Computed values

Compound & System & Method & Remark & Fermi level minus the valence band maximum with 10×10¹³ holes per cm² [meV] & Fermi level minus the valence band maximum with 3×10¹³ holes per cm² [meV] & Fermi level minus the valence band maximum with 1×10¹³ holes per cm² [meV] & Fermi level minus the conduction band minimum with 1×10¹³ electrons per cm² [meV] & Fermi level minus the conduction band minimum with 3×10¹³ electrons per cm² [meV] \\
\hline
SnS-type monolayer of SnSe in its polar form & doped by two symmetric gates, carriers at 300 K, atoms held fixed & r²SCAN+rVV10 & not checked against measurements; rough if the carriers fill a light pocket & -303 & -139 & -62 & 65 & 115 \\
CuInP2S6-type monolayer of CuInP2S6 in its polar form & the polar form is taken with its dipole pointing up, doped by two symmetric gates, carriers at 300 K, atoms held fixed & r²SCAN+rVV10 & not checked against measurements; rough if the carriers fill a light pocket & -84 & -15 & 13 & 71 & 198 \\
α-In2Se3-type monolayer of Ga2S3 in its polar form & the polar form is taken with its fourfold metal below and sixfold above, doped by two symmetric gates, carriers at 300 K, atoms held fixed & PBEsol with spin-orbit coupling & not checked against measurements; rough if the carriers fill a light pocket & -52 & 4 & 39 & -6 & 48 \\